Q: What does transition-state theory on HSE06-D3(BJ)//r2SCAN+rVV10 give for the reaction [CH3O3S]* + Ru(EtCp)2 → EtCp* + [CH3O3S]Ru(EtCp) (Ru(EtCp)2 = bis(ethylcyclopentadienyl)ruthenium) at a full inhibitor layer of methanesulfonic acid (bound by MeSO3H + NH2* → CH3SO3* + NH3; 3.4 per nm²) on amorphous Si3N4 with 4.3×10¹⁴ cm⁻² NH2 and 4.3×10¹⁴ cm⁻² NH (1.16 nm² slab cell, gas phase at 10 Pa) (remark: not checked against measurements; from a constrained structure, not a true saddle; its edge-sharing tetrahedra may be unusually reactive; one patch of a glass that a learned potential made; the final products' energy is unknown; the slab has a lower form; with estimated vibrations)?
A: The log₁₀ of the net reaction rate per surface site (s⁻¹) at 150 °C, side reactions ignored is -64.3, the log₁₀ of the net reaction rate per surface site (s⁻¹) at 250 °C, side reactions ignored is -52.3 and the log₁₀ of the net reaction rate per surface site (s⁻¹) at 350 °C, side reactions ignored is -44.1.

Q: What does transition-state theory on rev-vdW-DF2//r2SCAN+rVV10 give for the reaction OH* + OctPO3H2 → C8H18O3P* + H2O (OctPO3H2 = octylphosphonic acid) on amorphous SiO2 with 4.1 OH per nm² (2.90 nm² cell, gas at 10 Pa) (remark: this method missed its lab check on sticking probabilities; one patch of a glass that a learned potential made; the slab has a lower form; with estimated vibrations)?
A: The log₁₀ of the net reaction rate per surface site (s⁻¹) at 150 °C, side reactions ignored is 0.3, the log₁₀ of the net reaction rate per surface site (s⁻¹) at 250 °C, side reactions ignored is 1.0, the log₁₀ of the net reaction rate per surface site (s⁻¹) at 350 °C, side reactions ignored is -0.1 and the log₁₀ of the net reaction rate per surface site (s⁻¹) at 450 °C, side reactions ignored is -0.8.

Task: estimate the transition-state theory on rev-vdW-DF2//r2SCAN+rVV10 result for the reaction Ru(tmm)(CO)3 → C7H5O3Ru* + H* (by C-H scission; Ru(tmm)(CO)3 = tricarbonyl(trimethylenemethane)ruthenium) at a full inhibitor layer of pivalic acid (bound by tBuCOOH → C5H9O2* + ½ H2; 3.8 per nm²), less one molecule per cell, on bare Ru(0001) (1.57 nm² cell, gas at 10 Pa) (remark: not checked against measurements; assumes that the H is carried off; from a constrained structure, not a true saddle; the inhibitors move aside, over an unknown barrier; the top may be a constrained point on the way into the layer; with estimated vibrations).
Answer: log₁₀ of the net reaction rate per surface site (s⁻¹) at 150 °C, side reactions ignored -5.1, log₁₀ of the net reaction rate per surface site (s⁻¹) at 250 °C, side reactions ignored -4.4 and log₁₀ of the net reaction rate per surface site (s⁻¹) at 350 °C, side reactions ignored -3.9

Task: estimate the transition-state theory on optB88-vdW//r2SCAN+rVV10 result for the reaction O-H* + MoO2Br2 → O-MoO2Br* + HBr at a full inhibitor layer of aniline (bound by aniline + OH* → C6H6N* + H2O; 4.5 per nm²) on amorphous Al2O3 with 7.2 OH/nm² (1.11 nm² slab cell, gas phase at 10 Pa) (remark: not checked against measurements; from a constrained structure, not a true saddle; one patch of a glass that a learned potential made; the slab has a lower form; the top may be a constrained point on the way into the layer; with estimated vibrations).
Answer: log₁₀ of the net reaction rate per surface site (s⁻¹) at 250 °C, side reactions ignored -14.8, log₁₀ of the net reaction rate per surface site (s⁻¹) at 400 °C, side reactions ignored -11.7 and log₁₀ of the net reaction rate per surface site (s⁻¹) at 550 °C, side reactions ignored -9.7

Task: estimate the transition-state theory on optB88-vdW//r2SCAN+rVV10 result for the reaction Zr(NMe2)4 → C8H23N4Zr* + H* (by C-H scission; Zr(NMe2)4 = tetrakis(dimethylamido)zirconium) at a full inhibitor layer of aniline (bound by aniline → C6H6N* + ½ H2; 2.0 per nm²), less one molecule per cell, on W (110), bare (1.48 nm² slab cell, gas phase at 10 Pa) (remark: not checked against measurements; from a constrained structure, not a true saddle; with estimated vibrations).
Answer: log₁₀ of the net reaction rate per surface site (s⁻¹) at 150 °C, side reactions ignored 4.2, log₁₀ of the net reaction rate per surface site (s⁻¹) at 250 °C, side reactions ignored 4.1 and log₁₀ of the net reaction rate per surface site (s⁻¹) at 350 °C, side reactions ignored 4.1

Task: estimate the transition-state theory on optB88-vdW//r2SCAN+rVV10 result for the reaction O-H* + HfCp2Me2 → O-Hf(C5H5)2Me* + CH4 (HfCp2Me2 = bis(cyclopentadienyl)dimethylhafnium) at a full inhibitor layer of acetylacetone (enol) (bound by Hacac + OH* → C5H7O2* + H2O; 3.3 per nm²) on amorphous HfO2 with 6.7 OH/nm² (1.19 nm² slab cell, gas phase at 10 Pa) (remark: not checked against measurements; a spectator ligand has slipped on or left its metal; a surface atom is drawn up, over an unknown barrier; an unconfirmed saddle; one patch of a glass that a learned potential made; with estimated vibrations).
Answer: log₁₀ of the net reaction rate per surface site (s⁻¹) at 150 °C, side reactions ignored -18.3, log₁₀ of the net reaction rate per surface site (s⁻¹) at 250 °C, side reactions ignored -15.3 and log₁₀ of the net reaction rate per surface site (s⁻¹) at 350 °C, side reactions ignored -13.3

Task: estimate the transition-state theory on rev-vdW-DF2//r2SCAN+rVV10 result for the reaction Ru(tmm)(CO)3 → Ru(tmm)(CO)2* + CO* (Ru(tmm)(CO)3 = tricarbonyl(trimethylenemethane)ruthenium) at a full inhibitor layer of butanethiol (bound by BuSH → C4H9S* + ½ H2; 6.1 per nm²), less one molecule per cell, on Cu (111), bare (1.48 nm² slab cell, gas phase at 10 Pa) (remark: not checked against measurements; from a constrained structure, not a true saddle; the inhibitors move aside, over an unknown barrier; the product can fall back, so it assumes a further step that takes 1 s; with estimated vibrations).
Answer: log₁₀ of the net reaction rate per surface site (s⁻¹) at 150 °C, side reactions ignored -44.3, log₁₀ of the net reaction rate per surface site (s⁻¹) at 250 °C, side reactions ignored -38.3 and log₁₀ of the net reaction rate per surface site (s⁻¹) at 350 °C, side reactions ignored -34.3

Task: estimate the transition-state theory on rev-vdW-DF2//r2SCAN+rVV10 result for the reaction InCp → In* + C5H5* (InCp = (cyclopentadienyl)indium) on Mo (110), bare (1.12 nm² slab cell, gas phase at 10 Pa) (remark: this method missed its lab check on sticking probabilities; a higher saddle may lie on the way; the adsorbed molecule has a nearly broken bond).
Answer: log₁₀ of the net reaction rate per surface site (s⁻¹) at 150 °C, side reactions ignored 4.3, log₁₀ of the net reaction rate per surface site (s⁻¹) at 250 °C, side reactions ignored 4.2, log₁₀ of the net reaction rate per surface site (s⁻¹) at 350 °C, side reactions ignored 4.2 and log₁₀ of the net reaction rate per surface site (s⁻¹) at 450 °C, side reactions ignored 4.2

Q: What does transition-state theory on r2SCAN+rVV10 give for the reaction H2 → H* + H* (with one H going to the surface's N) on bare tetragonal W2N(001), of the β-Mo2N type (1.46 nm² slab cell, gas phase at 10 Pa) (remark: this method missed its lab check on barriers; the adsorbed molecule has a nearly broken bond; the product can fall back, so it assumes a further step that takes 1 s; the slab has a lower form; with estimated vibrations)?
A: The log₁₀ of the net reaction rate per surface site (s⁻¹) at 150 °C, side reactions ignored is -6.4, the log₁₀ of the net reaction rate per surface site (s⁻¹) at 250 °C, side reactions ignored is -7.2, the log₁₀ of the net reaction rate per surface site (s⁻¹) at 350 °C, side reactions ignored is -7.7 and the log₁₀ of the net reaction rate per surface site (s⁻¹) at 450 °C, side reactions ignored is -8.1.